{"formula": "unpassivated germanium (100) in the p(2×2) tilted-dimer structure", "case": "surface Ge atom (bonded to 2 Ge, and to N of the adsorbate; 0.2 Å above the adsorbate-free surface's top heavy atom) beside reacted NH (inserted into a surface Ge-Ge bond), adsorption density 0.78 nm⁻²", "xc": "r2SCAN ΔSCF on r2SCAN+rVV10 geometries", "remark": "a 3p hole stands in for the 3d one; other products may be lower", "binding energy Eb of the germanium 3d5/2 level with respect to the vacuum level of the surface without adsorbates (calibrated to one measured line) [eV]": 33.67, "binding energy offset of the germanium 3d5/2 photoemission peak from the substrate's own peak [eV]": -0.13, "ΔBE_initial(Ge 3d5/2) vs. substrate peak [eV]": -0.33, "screening component of the substrate-referenced germanium 3d5/2 binding-energy shift [eV]": 0.20}